Computed values

Formula & Symmetry & experiment & Method & Formation energy [eV per atom] \\
\hline
monoclinic Na3LuF6 & Pm & - & r²SCAN+rVV10 & -3.5 \\
AgHg2AsBr2 & I-42d & - & r²SCAN+rVV10 & -0.3 \\
orthorhombic rubidium metasilicate & Cmcm & Rb2SiO3 (phase not stated): formation enthalpy = -352.8 kcal/mol (single crystal, 298 K) & r2SCAN meta-GGA & -2.5 \\
SrPb2F6 & I4/mmm & - & r2SCAN meta-GGA & -3.1 \\